We ran r2SCAN+SOC on YAgSnS3 in Pnma and found that its spin-orbit-induced spin splitting in the valence band is 0.00 meV, its spin-splitting parameter α of the valence band is 0.00 eV Å, its magnitude of the conduction-band spin splitting is 0.00 meV and its conduction-band spin-splitting coefficient α is 0.00 eV Å.

When SrAgScTe3 in C2/m is calculated with r2SCAN+SOC, the spin-orbit-induced spin splitting in the valence band is 0.00 meV, the spin-splitting parameter α of the valence band is 0.00 eV Å, the magnitude of the conduction-band spin splitting is 0.00 meV and the conduction-band spin-splitting coefficient α is 0.00 eV Å.

We ran r2SCAN+SOC on C13H6S12 in P-1 and found that its spin-orbit-induced spin splitting in the valence band is 0.00 meV, its spin-splitting parameter α of the valence band is 0.00 eV Å, its magnitude of the conduction-band spin splitting is 0.00 meV and its conduction-band spin-splitting coefficient α is 0.00 eV Å.

We ran r2SCAN+SOC on cesium rubidium cerium fluoride (CsRbCeF6) in P-31c and found that its spin-orbit-induced spin splitting in the valence band is 0.00 meV, its spin-splitting parameter α of the valence band is 0.00 eV Å, its magnitude of the conduction-band spin splitting is 0.00 meV and its conduction-band spin-splitting coefficient α is 0.00 eV Å.

When Sc2(SeO3)(SeO4)(TeO3) in P21/c is calculated with r2SCAN+SOC, the spin-orbit-induced spin splitting in the valence band is 0.00 meV, the spin-splitting parameter α of the valence band is 0.00 eV Å, the magnitude of the conduction-band spin splitting is 0.00 meV and the conduction-band spin-splitting coefficient α is 0.00 eV Å.

We ran r2SCAN+SOC on NH4B3O5 in C2/c and found that its spin-orbit-induced spin splitting in the valence band is 0.00 meV, its spin-splitting parameter α of the valence band is 0.00 eV Å, its magnitude of the conduction-band spin splitting is 0.00 meV and its conduction-band spin-splitting coefficient α is 0.00 eV Å.

When Na2CrO4·4H2O in P21/c is calculated with r2SCAN+SOC, the spin-orbit-induced spin splitting in the valence band is 0.00 meV, the spin-splitting parameter α of the valence band is 0.00 eV Å, the magnitude of the conduction-band spin splitting is 0.00 meV and the conduction-band spin-splitting coefficient α is 0.00 eV Å.

We ran r2SCAN+SOC on KAgB2Cl8 in R-3 and found that its spin-orbit-induced spin splitting in the valence band is 0.00 meV, its spin-splitting parameter α of the valence band is 0.00 eV Å, its magnitude of the conduction-band spin splitting is 0.00 meV and its conduction-band spin-splitting coefficient α is 0.00 eV Å.

We ran r2SCAN+SOC on C10H10FeN12O2 in P21/c and found that its spin-orbit-induced spin splitting in the valence band is 0.00 meV, its spin-splitting parameter α of the valence band is 0.00 eV Å, its magnitude of the conduction-band spin splitting is 0.00 meV and its conduction-band spin-splitting coefficient α is 0.00 eV Å.

We ran r2SCAN+SOC on KCaP3O9 in Pnma and found that its spin-orbit-induced spin splitting in the valence band is 0.00 meV, its spin-splitting parameter α of the valence band is 0.00 eV Å, its magnitude of the conduction-band spin splitting is 0.00 meV and its conduction-band spin-splitting coefficient α is 0.00 eV Å.

When calcium silver scandium selenide (Ca2AgScSe4) in P2/m is calculated with r2SCAN+SOC, the spin-orbit-induced spin splitting in the valence band is 0.00 meV, the spin-splitting parameter α of the valence band is 0.00 eV Å, the magnitude of the conduction-band spin splitting is 0.00 meV and the conduction-band spin-splitting coefficient α is 0.00 eV Å.

When rubidium magnesium zinc phosphide (Rb2MgZnP2) in Ibam is calculated with r2SCAN+SOC, the spin-orbit-induced spin splitting in the valence band is 0.00 meV, the spin-splitting parameter α of the valence band is 0.00 eV Å, the magnitude of the conduction-band spin splitting is 0.00 meV and the conduction-band spin-splitting coefficient α is 0.00 eV Å.